Computed values

formula  symmetry  system  theory  result  observed
zinc telluride  F-43m  -1% (001) biaxial strain  HSE06@PBE  computed band gap Eg 1.9 eV  unstrained ZnTe (cubic, F-43m): band gap 2.26 eV (300 K)
NaCl-type gallium monoarsenide  -  -  PET-OMat-S (machine-learned potential)  Voigt–Reuss–Hill shear modulus 18.95 GPa; Hill-averaged Young's modulus 51.42 GPa; energy difference ΔE with respect to the wurtzite phase 322.8 meV per atom  GaAs (F-43m): Young's modulus 124 GPa; GaAs (phase not stated): shear modulus 46.6 GPa (isotropic average)
Sn4C3Ge  P-43m  -  SevenNet-0 (machine-learned potential)  V/N 19 Å3/atom  -
Cd2Mg2ZnTe5  R3m  -  GGA-PBEsol  directional harmonic mean hole mass ⟨1/mh*⟩⁻¹ 0.244 m0  -
GaBN2  P-6m2  -  DFT-LDA  lowest zone-centre optic mode frequency (negative when imaginary) -196.8 cm⁻¹  -
InGaAlP3  P3m1  -  GFN1-xTB (tight binding)  Voigt–Reuss–Hill shear modulus 33.24 GPa; Hill-averaged Young's modulus 86.28 GPa; elastic stiffness constant C11 119.6 GPa; elastic stiffness constant C12 48.36 GPa; elastic stiffness constant C13 42.34 GPa; elastic stiffness constant C33 135.9 GPa  -
MgCdSn2O6  Cm  -2% uniaxial deformation along [100]  r2SCAN meta-GGA  electron effective mass 0.25 m0  -
RuCo3Si8  C2/m  -  PET-OMat-S (machine-learned potential)  formation energy from the elements -0.4 eV per atom  -